| Formula | Space group | Method | Remark | Result |
|---|---|---|---|---|
| Ba3As2O8(01-12) [R-3m] on AgCuS(010) [Cmcm] | - | r2SCAN+rVV10 with HSE06 band edges | - | valence band offset of the film with respect to the substrate -2.73 eV; conduction band offset of the film with respect to the substrate 2.41 eV |
| LaCd(111) [Pm-3m]/Ga2O3(01-12) [R-3c] junction | - | r2SCAN+rVV10 | - | closest atomic contact across the interface 2.31 Å; interface dipole Δ -1.11 eV |
| SrAg5(0001) [P6/mmm]/AlInP2(100) [P-4m2] [zincblende (110)] junction | - | r2SCAN+rVV10 | - | closest atomic contact across the interface 2.65 Å; interface dipole Δ -0.984 eV |
| TiN(100) [Fm-3m]/LiO(10-10) [P63/mmc] junction | - | r2SCAN+rVV10 | - | closest atomic contact across the interface 1.75 Å; interface dipole Δ 0.197 eV |
| Sr/a-Al2O3 | - | r2SCAN with HSE06 band edges | a learned potential made the glass; doubtful | φBp 5.03 eV |
| CaI2(0001) [P-3m1]/NaYS2(0001) [R-3m] junction | - | r2SCAN+rVV10 | - | work of separation (WoS) 0.200 J m-2; closest atomic contact across the interface 3.33 Å; interface dipole Δ 0.206 eV |
| Cr(100) [Im-3m]/Cu(100) [Fm-3m] junction, fit 4 | - | r2SCAN+rVV10 | - | work of separation (WoS) 2.84 J m-2; closest atomic contact across the interface 2.42 Å; contact potential difference (CPD) -0.813 eV |
| Sb contact on GaP(001) | - | r2SCAN | - | energy per unit interface area 0.756 J m-2 |
| Ir3Si4(100) [Pnma]/SrHfO3(010) [Pnma] junction, fit 2 | - | r2SCAN+rVV10 | - | closest atomic contact across the interface 1.70 Å; interface dipole Δ 1.84 eV |
| W(110)/HfO2(101) (tetragonal zirconia type) interface | - | r2SCAN+rVV10 | - | interfacial separation 1.63 Å |
| TlBiS2(10-14) [R-3m]/GaAs(110) [F-43m] junction, fit 3 | - | r2SCAN+rVV10 | - | work of separation (WoS) 0.734 J m-2; closest atomic contact across the interface 2.36 Å; interface dipole Δ -0.981 eV |
| ScSi(010) [Cmcm] on HfO2(11-1) [P21/c] | - | r2SCAN+rVV10 with HSE06 band edges | this method failed a lab check: a barrier's change between two metals on one substrate | φBn 1.02 eV; φBp 4.64 eV |
| Im-3m Mo(110) on P4mm BaTiO3(100) | - | r2SCAN+rVV10 | - | closest atomic contact across the interface 2.16 Å; interface dipole Δ 0.307 eV |
| IrSi(101) [Pnma] on BiAlO3(11-20) [R3c] | - | r2SCAN+rVV10 with HSE06 band edges | this method failed a lab check: a barrier's change between two metals on one substrate | φBn 1.04 eV; φBp 2.64 eV |
| P63/mmc Pt2Si3(0001) on Pn-3m Cu2O(111) | - | r2SCAN+rVV10 | - | closest atomic contact across the interface 1.64 Å; interface dipole Δ -0.306 eV |
| Bi4Se3(0001) [R-3m]/AlF3(0001) [R-3c] junction | - | r2SCAN+rVV10 | - | closest atomic contact across the interface 3.16 Å; interface dipole Δ -0.338 eV |
| NaBr(100) [Fm-3m]/GaSb(110) [F-43m] junction | - | r2SCAN+rVV10 | - | work of separation (WoS) 0.228 J m-2; closest atomic contact across the interface 2.93 Å; interface dipole Δ -0.897 eV |
| Cu(111) [Fm-3m]/CaBr2(010) [Pnnm] junction | - | r2SCAN+rVV10 | this method failed a lab check: work of separation | work of separation (WoS) 0.552 J m-2 |
| Cu2GaBSe4 | I-4, no. 82 | r2SCAN | - | shear modulus 40 GPa; Young's modulus 104 GPa |
| Al(110) [Fm-3m] on KMgF3(110) [Pm-3m], fit 3 | - | r2SCAN+rVV10 with HSE06 band edges | this method failed a lab check: a barrier's change between two metals on one substrate | φBn 2.51 eV; φBp 7.29 eV |
| InGaN2(100) [Pmc21] [wurtzite (11-20)] on ZrSe3(001) [P21/m] | - | r2SCAN+rVV10 with HSE06 band edges | - | valence band offset of the film with respect to the substrate 0.558 eV; conduction band offset of the film with respect to the substrate 1.21 eV |
| AlTi4N3(0001) [P63/mmc]/Zn2SnO4(101) [Imma] [spinel (111)] junction | - | r2SCAN+rVV10 | - | closest atomic contact across the interface 2.05 Å; interface dipole Δ 0.902 eV |
| CsPbF3(110) [Pm-3m]/Si(110) [Fd-3m] junction | - | r2SCAN+rVV10 | - | work of separation (WoS) 1.02 J m-2; closest atomic contact across the interface 1.67 Å; interface dipole Δ -1.53 eV |
| CuInS2(110) [I-42d] on La2TiO5(001) [Pnma] | - | r2SCAN+rVV10 with HSE06 band edges | - | valence band offset of the film with respect to the substrate 2.46 eV; conduction band offset of the film with respect to the substrate -1.44 eV |